Computed values

TlSbTeO6 in P312 by DFT-PBEsol -> stiffness matrix element C13 24.54 GPa, stiffness matrix element C33 46.56 GPa, stiffness matrix element C44 13.37 GPa, Hill-averaged Poisson ratio 0.309, speed of sound (longitudinal, polycrystalline) 3.862 km s⁻¹, polycrystalline transverse sound velocity 2.029 km s⁻¹
InFeZr2 in P4/mmm, no. 123 by DFT-PBEsol -> stiffness matrix element C13 112.9 GPa, stiffness matrix element C33 137.5 GPa, stiffness matrix element C44 4.05 GPa, maximum local spin moment 1.019 Bohr magnetons, Hill-averaged Poisson ratio 0.436
Ag2RbCsS2 in P4mm, no. 99 by PBEsol+D4 -> stiffness matrix element C13 22.00 GPa, stiffness matrix element C33 39.45 GPa, stiffness matrix element C44 12.01 GPa, Hill-averaged Poisson ratio 0.290, speed of sound (longitudinal, polycrystalline) 3.004 km s⁻¹, polycrystalline transverse sound velocity 1.634 km s⁻¹
ZnMgGe2As4 in I-4, no. 82 by DFT-PBEsol -> stiffness matrix element C13 48.82 GPa, stiffness matrix element C33 86.70 GPa, stiffness matrix element C44 41.17 GPa, Hill-averaged Poisson ratio 0.287, speed of sound (longitudinal, polycrystalline) 4.669 km s⁻¹, polycrystalline transverse sound velocity 2.550 km s⁻¹
Co8MoCr in P4/m, no. 83 by DFT-PBEsol (remark: doubtful) -> stiffness matrix element C13 192.0 GPa, stiffness matrix element C33 350.9 GPa, stiffness matrix element C44 178.1 GPa, maximum local spin moment 1.115 Bohr magnetons, Hill-averaged Poisson ratio 0.276, speed of sound (longitudinal, polycrystalline) 6.492 km s⁻¹
SnW2P in P4mm, no. 99 by DFT-HSE06 -> stiffness matrix element C13 116.0 GPa, stiffness matrix element C33 267.6 GPa, stiffness matrix element C44 130.0 GPa, Hill-averaged Poisson ratio 0.225, speed of sound (longitudinal, polycrystalline) 5.118 km s⁻¹, polycrystalline transverse sound velocity 3.048 km s⁻¹
ZnSnSbBi in R3m, no. 160 by DFT-PBEsol -> stiffness matrix element C13 26.07 GPa, stiffness matrix element C33 65.27 GPa, stiffness matrix element C44 15.44 GPa, Hill-averaged Poisson ratio 0.335, speed of sound (longitudinal, polycrystalline) 3.088 km s⁻¹, polycrystalline transverse sound velocity 1.537 km s⁻¹
Be2LiKAs2 in P-3m1, no. 164 by DFT-PBEsol -> stiffness matrix element C13 21.92 GPa, stiffness matrix element C33 26.73 GPa, stiffness matrix element C44 23.43 GPa, Hill-averaged Poisson ratio 0.187, speed of sound (longitudinal, polycrystalline) 5.021 km s⁻¹, polycrystalline transverse sound velocity 3.115 km s⁻¹
Cu2NiSi in I4/mmm, no. 139 by vdW-DF3-opt2 -> stiffness matrix element C13 133.2 GPa, stiffness matrix element C33 244.6 GPa, stiffness matrix element C44 76.20 GPa, Hill-averaged Poisson ratio 0.371
Zn3CdSe3Te in R3m, no. 160 by DFT-PBEsol -> stiffness matrix element C13 35.27 GPa, stiffness matrix element C33 98.13 GPa, stiffness matrix element C44 19.74 GPa, Hill-averaged Poisson ratio 0.323, speed of sound (longitudinal, polycrystalline) 3.970 km s⁻¹, polycrystalline transverse sound velocity 2.031 km s⁻¹
BeCs4P2 in R-3m, no. 166 by DFT-HSE06 -> stiffness matrix element C13 6.07 GPa, stiffness matrix element C33 34.29 GPa, stiffness matrix element C44 4.92 GPa, Hill-averaged Poisson ratio 0.301, speed of sound (longitudinal, polycrystalline) 2.595 km s⁻¹, polycrystalline transverse sound velocity 1.383 km s⁻¹
LaCoAs in I41md by DFT-PBEsol -> stiffness matrix element C13 89.50 GPa, stiffness matrix element C33 180.2 GPa, stiffness matrix element C44 36.24 GPa, maximum local spin moment 0.146 Bohr magnetons, Hill-averaged Poisson ratio 0.339, speed of sound (longitudinal, polycrystalline) 4.659 km s⁻¹
HfInNaF6 in P312, no. 149 by DFT-PBEsol -> stiffness matrix element C13 15.50 GPa, stiffness matrix element C33 21.00 GPa, stiffness matrix element C44 8.41 GPa, Hill-averaged Poisson ratio 0.344, speed of sound (longitudinal, polycrystalline) 2.734 km s⁻¹, polycrystalline transverse sound velocity 1.333 km s⁻¹
AuBa2N in R3m, no. 160 by DFT-PBEsol -> stiffness matrix element C13 29.67 GPa, stiffness matrix element C33 83.29 GPa, stiffness matrix element C44 22.62 GPa, Hill-averaged Poisson ratio 0.324, speed of sound (longitudinal, polycrystalline) 2.928 km s⁻¹, polycrystalline transverse sound velocity 1.495 km s⁻¹
GaZnTaSi in I-4m2, no. 119 by DFT-HSE06 -> stiffness matrix element C13 64.67 GPa, stiffness matrix element C33 265.1 GPa, stiffness matrix element C44 82.85 GPa, Hill-averaged Poisson ratio 0.245, speed of sound (longitudinal, polycrystalline) 5.307 km s⁻¹, polycrystalline transverse sound velocity 3.083 km s⁻¹
BiLi2NaBr6 in R3, no. 146 by DFT-PBEsol -> stiffness matrix element C13 13.98 GPa, stiffness matrix element C33 30.82 GPa, stiffness matrix element C44 8.88 GPa, Hill-averaged Poisson ratio 0.314, speed of sound (longitudinal, polycrystalline) 2.713 km s⁻¹, polycrystalline transverse sound velocity 1.413 km s⁻¹
Ni2PdCoN in P4/mmm, no. 123 by DFT-PBEsol -> stiffness matrix element C13 162.4 GPa, stiffness matrix element C33 408.3 GPa, stiffness matrix element C44 82.12 GPa, maximum local spin moment 1.530 Bohr magnetons, Hill-averaged Poisson ratio 0.332, speed of sound (longitudinal, polycrystalline) 6.194 km s⁻¹
Zn3Cd2S4Se in R3m, no. 160 by DFT-PBEsol -> stiffness matrix element C13 44.76 GPa, stiffness matrix element C33 125.7 GPa, stiffness matrix element C44 19.77 GPa, Hill-averaged Poisson ratio 0.339, speed of sound (longitudinal, polycrystalline) 4.568 km s⁻¹, polycrystalline transverse sound velocity 2.252 km s⁻¹
chalcopyrite CuBTe2 by DFT-PBEsol -> stiffness matrix element C13 60.12 GPa, stiffness matrix element C33 115.0 GPa, stiffness matrix element C44 57.67 GPa, Hill-averaged Poisson ratio 0.262, speed of sound (longitudinal, polycrystalline) 4.641 km s⁻¹, polycrystalline transverse sound velocity 2.634 km s⁻¹
PdBa2H4 in I4/mmm, no. 139 by DFT-HSE06 -> stiffness matrix element C13 17.47 GPa, stiffness matrix element C33 52.00 GPa, stiffness matrix element C44 4.70 GPa, Hill-averaged Poisson ratio 0.335, speed of sound (longitudinal, polycrystalline) 3.006 km s⁻¹, polycrystalline transverse sound velocity 1.498 km s⁻¹
InZnY2 in P4/mmm, no. 123 by DFT-HSE06 -> stiffness matrix element C13 48.41 GPa, stiffness matrix element C33 93.01 GPa, stiffness matrix element C44 58.90 GPa, Hill-averaged Poisson ratio 0.239, speed of sound (longitudinal, polycrystalline) 4.370 km s⁻¹, polycrystalline transverse sound velocity 2.561 km s⁻¹
CsGaSbH in P3m1 by DFT (LDA) -> stiffness matrix element C13 17.18 GPa, stiffness matrix element C33 36.90 GPa, stiffness matrix element C44 19.15 GPa, Hill-averaged Poisson ratio 0.251, speed of sound (longitudinal, polycrystalline) 3.300 km s⁻¹, polycrystalline transverse sound velocity 1.904 km s⁻¹
MoIr2Ga in P4/mmm by DFT-PBEsol -> stiffness matrix element C13 220.2 GPa, stiffness matrix element C33 364.1 GPa, stiffness matrix element C44 141.9 GPa, direction-averaged Drude plasma frequency 6.082 eV, Drude ħω_p (ab-plane component) 6.002 eV, ω_p ∥ c 6.238 eV
Mg3Cd3S4Te2 in P3m1, no. 156 by DFT-PBEsol -> stiffness matrix element C13 34.44 GPa, stiffness matrix element C33 83.66 GPa, stiffness matrix element C44 12.36 GPa, Hill-averaged Poisson ratio 0.360, speed of sound (longitudinal, polycrystalline) 4.141 km s⁻¹, polycrystalline transverse sound velocity 1.934 km s⁻¹
Na3IF2 in P-3m1, no. 164 by SOGGA11 -> stiffness matrix element C13 11.28 GPa, stiffness matrix element C33 48.66 GPa, stiffness matrix element C44 14.36 GPa, Hill-averaged Poisson ratio 0.259, speed of sound (longitudinal, polycrystalline) 3.604 km s⁻¹, polycrystalline transverse sound velocity 2.057 km s⁻¹
TeAsF in P3m1 by rVV10 (remark: doubtful: it relaxed to a cell whose proportions differ from the given one's by over 8%) -> stiffness matrix element C13 34.31 GPa, stiffness matrix element C33 41.13 GPa, stiffness matrix element C44 17.88 GPa, Hill-averaged Poisson ratio 0.309
SrCaTe6 in P-4 by DFT-PBEsol -> stiffness matrix element C13 19.72 GPa, stiffness matrix element C33 73.58 GPa, stiffness matrix element C44 17.09 GPa, Hill-averaged Poisson ratio 0.276, speed of sound (longitudinal, polycrystalline) 3.208 km s⁻¹, polycrystalline transverse sound velocity 1.784 km s⁻¹
Ni2YGe in R-3m, no. 166 by DFT-HSE06 -> stiffness matrix element C13 70.09 GPa, stiffness matrix element C33 124.8 GPa, stiffness matrix element C44 28.20 GPa, Hill-averaged Poisson ratio 0.321, speed of sound (longitudinal, polycrystalline) 4.883 km s⁻¹, polycrystalline transverse sound velocity 2.505 km s⁻¹
Pt2MoW in I4/mmm, no. 139 by DFT-PBEsol -> stiffness matrix element C13 217.0 GPa, stiffness matrix element C33 507.6 GPa, stiffness matrix element C44 206.7 GPa, direction-averaged Drude plasma frequency 4.833 eV, Drude ħω_p (ab-plane component) 4.532 eV, ω_p ∥ c 5.386 eV
Al3Co2Mn in P4/mmm, no. 123 by DFT-PBEsol -> stiffness matrix element C13 131.6 GPa, stiffness matrix element C33 224.2 GPa, stiffness matrix element C44 150.4 GPa, maximum local spin moment 1.958 Bohr magnetons, Hill-averaged Poisson ratio 0.242, speed of sound (longitudinal, polycrystalline) 7.286 km s⁻¹
Al6GaInN8 in P3m1, no. 156 by DFT-PBEsol -> stiffness matrix element C13 104.0 GPa, stiffness matrix element C33 351.6 GPa, stiffness matrix element C44 88.67 GPa, Hill-averaged Poisson ratio 0.270, calculated Vickers hardness (empirical relation) 15.42 GPa, speed of sound (longitudinal, polycrystalline) 8.718 km s⁻¹
GaNiIr2 in P4/mmm, no. 123 by DFT-PBEsol -> stiffness matrix element C13 243.8 GPa, stiffness matrix element C33 351.0 GPa, stiffness matrix element C44 176.0 GPa, Hill-averaged Poisson ratio 0.349, speed of sound (longitudinal, polycrystalline) 4.938 km s⁻¹, polycrystalline transverse sound velocity 2.379 km s⁻¹